Computed values

Zr₂Al₄C₅ [R-3m], Zr 3d core level, reference: zirconium, in space group 194
functional: DFT-r2SCAN
binding energy with respect to EF: 179.25 eV
core-electron binding energy shift (ΔCEBE): 0.45 eV
initial-state contribution to the binding energy shift: -0.25 eV
screening contribution to ΔEB: 0.70 eV

Cs₉InO₄ [I4/mcm], Cs 3d core level, reference: caesium, in space group 229
functional: DFT-r2SCAN
binding energy with respect to EF: 725.93 eV
core-electron binding energy shift (ΔCEBE): -0.67 eV
initial-state contribution to the binding energy shift: -0.70 eV
screening contribution to ΔEB: 0.03 eV

L11 PtCu [R-3m], Cu 2p core level, reference: copper, in space group 225
functional: DFT-r2SCAN
binding energy with respect to EF: 932.17 eV
core-electron binding energy shift (ΔCEBE): -0.53 eV
initial-state contribution to the binding energy shift: -0.70 eV
screening contribution to ΔEB: 0.17 eV

C14 TiZn2 [P63/mmc], Zn 2p core level, reference: zinc, in space group 194
functional: DFT-r2SCAN
binding energy with respect to EF: 1021.40 eV
core-electron binding energy shift (ΔCEBE): -0.40 eV
initial-state contribution to the binding energy shift: -0.16 eV
screening contribution to ΔEB: -0.24 eV

orthorhombic chromium monoboride, Cr 2p core level, reference: chromium, in space group 229
functional: DFT-r2SCAN
binding energy with respect to EF: 573.89 eV
core-electron binding energy shift (ΔCEBE): -0.37 eV
initial-state contribution to the binding energy shift: 0.05 eV
screening contribution to ΔEB: -0.43 eV

SrPdPtSi₂ [I-4m2], Pt 4f core level, reference: platinum, in space group 225
functional: DFT-r2SCAN
binding energy with respect to EF: 72.07 eV
core-electron binding energy shift (ΔCEBE): 1.00 eV
initial-state contribution to the binding energy shift: 0.45 eV
screening contribution to ΔEB: 0.55 eV

MnB4 [Immm], Mn 2p core level, reference: ferromagnetic MnP, in space group 62
functional: DFT-r2SCAN
binding energy with respect to EF: 639.25 eV
core-electron binding energy shift (ΔCEBE): 0.55 eV
initial-state contribution to the binding energy shift: 0.26 eV
screening contribution to ΔEB: 0.28 eV

Ta5As4 [I4/m], As 3d5/2 core level
functional: DFT-HSE06
binding energy with respect to EF: 40.46 eV

alpha-ThSi2-type lanthanum disilicide [I4₁/amd], Si 2p3/2 core level
functional: DFT-HSE06
binding energy with respect to EF: 99.33 eV

Ti₂AlC [R3m], Al 2p3/2 core level
functional: DFT-HSE06
binding energy with respect to EF: 72.16 eV

CaAu2Ge2 [I4/mmm], Ca 2p core level, reference: calcium, in space group 225
functional: DFT-r2SCAN
binding energy with respect to EF: 346.18 eV
core-electron binding energy shift (ΔCEBE): -0.02 eV
initial-state contribution to the binding energy shift: -0.49 eV
screening contribution to ΔEB: 0.47 eV

Pd2In [Pnma], Pd 3d core level, reference: palladium, in space group 225
functional: DFT-r2SCAN
binding energy with respect to EF: 335.90 eV
core-electron binding energy shift (ΔCEBE): 0.82 eV
initial-state contribution to the binding energy shift: 0.16 eV
screening contribution to ΔEB: 0.65 eV

Ti₇MoN₈ [Fm-3m], N 1s core level, reference: TiN, in space group 225
functional: DFT-r2SCAN
binding energy with respect to EF: 397.28 eV
core-electron binding energy shift (ΔCEBE): 0.11 eV
initial-state contribution to the binding energy shift: 0.12 eV
screening contribution to ΔEB: 0.00 eV

Ti₄GeSi₃ [P2₁/m], Si 2p core level, reference: silicon, in space group 227
functional: DFT-r2SCAN
binding energy with respect to EF: 98.70 eV
core-electron binding energy shift (ΔCEBE): -0.09 eV
initial-state contribution to the binding energy shift: 0.16 eV
screening contribution to ΔEB: -0.25 eV

SrNi₉P₅ [P6₃/mmc], Ni 2p core level, reference: NiAl, in space group 221
functional: DFT-r2SCAN
binding energy with respect to EF: 852.84 eV
core-electron binding energy shift (ΔCEBE): 0.04 eV
initial-state contribution to the binding energy shift: 0.17 eV
screening contribution to ΔEB: -0.13 eV

Ir₂Al₉ [P2₁/c], Ir 4f7/2 core level
functional: DFT-HSE06
binding energy with respect to EF: 60.04 eV

SrAl2 [Imma], Sr 3d5/2 core level
functional: DFT-HSE06
binding energy with respect to EF: 132.30 eV

CaLaPd [I4mm], Ca 2p core level, reference: calcium, in space group 225
functional: DFT-r2SCAN
binding energy with respect to EF: 345.81 eV
core-electron binding energy shift (ΔCEBE): -0.39 eV
initial-state contribution to the binding energy shift: -0.59 eV
screening contribution to ΔEB: 0.20 eV

D019 WCo₃, Co 2p core level, reference: CoTe2, in space group 164
functional: DFT-r2SCAN
binding energy with respect to EF: 778.31 eV
core-electron binding energy shift (ΔCEBE): 0.25 eV
initial-state contribution to the binding energy shift: 0.60 eV
screening contribution to ΔEB: -0.35 eV

Ti₂Ge₃Si [C222₁], Ti 2p core level, reference: titanium, in space group 194
functional: DFT-r2SCAN
binding energy with respect to EF: 453.75 eV
core-electron binding energy shift (ΔCEBE): -0.05 eV
initial-state contribution to the binding energy shift: -0.14 eV
screening contribution to ΔEB: 0.09 eV

Nb₅Ge₃ [I4/mcm], Ge 3d core level, reference: germanium, in space group 227
functional: DFT-r2SCAN
binding energy with respect to EF: 28.75 eV
core-electron binding energy shift (ΔCEBE): -0.61 eV
initial-state contribution to the binding energy shift: -0.38 eV
screening contribution to ΔEB: -0.23 eV

Si₃C [P-4m2], C 1s core level, reference: graphite, in space group 194
functional: DFT-r2SCAN
binding energy with respect to EF: 283.59 eV
core-electron binding energy shift (ΔCEBE): -0.81 eV
initial-state contribution to the binding energy shift: 0.21 eV
screening contribution to ΔEB: -1.02 eV

spinel CuV₂S₄, V 2p core level, reference: vanadium, in space group 229
functional: DFT-r2SCAN
binding energy with respect to EF: 514.01 eV
core-electron binding energy shift (ΔCEBE): 1.91 eV
initial-state contribution to the binding energy shift: 0.80 eV
screening contribution to ΔEB: 1.11 eV

BaIr₂B₂ [I4/mmm], B 1s core level
functional: DFT-HSE06
binding energy with respect to EF: 188.19 eV

Cr3Si-type triniobium aluminide, Al 2p core level, reference: aluminium, in space group 225
functional: DFT-r2SCAN
binding energy with respect to EF: 71.32 eV
core-electron binding energy shift (ΔCEBE): -1.38 eV
initial-state contribution to the binding energy shift: -1.68 eV
screening contribution to ΔEB: 0.29 eV

eta-Cu2In [P63/mmc], Cu 2p core level, reference: copper, in space group 225
functional: DFT-r2SCAN
binding energy with respect to EF: 933.48 eV
core-electron binding energy shift (ΔCEBE): 0.78 eV
initial-state contribution to the binding energy shift: 0.47 eV
screening contribution to ΔEB: 0.31 eV

CoInSn [Fddd], Co 2p core level, reference: CoTe2, in space group 164
functional: DFT-r2SCAN
binding energy with respect to EF: 777.75 eV
core-electron binding energy shift (ΔCEBE): -0.31 eV
initial-state contribution to the binding energy shift: 0.06 eV
screening contribution to ΔEB: -0.37 eV

Ti₆Ni₇Al₁₆ [Fm-3m], Ni 2p core level, reference: NiAl, in space group 221
functional: DFT-r2SCAN
binding energy with respect to EF: 853.26 eV
core-electron binding energy shift (ΔCEBE): 0.46 eV
initial-state contribution to the binding energy shift: 0.41 eV
screening contribution to ΔEB: 0.05 eV

Zr₅Ge₄ [P4₁2₁2], Ge 3d core level, reference: germanium, in space group 227
functional: DFT-r2SCAN
binding energy with respect to EF: 28.29 eV
core-electron binding energy shift (ΔCEBE): -1.07 eV
initial-state contribution to the binding energy shift: -0.82 eV
screening contribution to ΔEB: -0.25 eV

AlV₂O₄ [I4₁/amd], V 2p3/2 core level
functional: r2SCAN+U
binding energy with respect to EF: 514.66 eV

ZrCu2Zn20 [Fd-3m], Cu 2p core level, reference: copper, in space group 225
functional: DFT-r2SCAN
binding energy with respect to EF: 933.79 eV
core-electron binding energy shift (ΔCEBE): 1.09 eV
initial-state contribution to the binding energy shift: 1.12 eV
screening contribution to ΔEB: -0.03 eV

L10 platinum manganese, Pt 4f core level, reference: platinum, in space group 225
functional: DFT-r2SCAN
binding energy with respect to EF: 72.15 eV
core-electron binding energy shift (ΔCEBE): 1.08 eV
initial-state contribution to the binding energy shift: 0.40 eV
screening contribution to ΔEB: 0.68 eV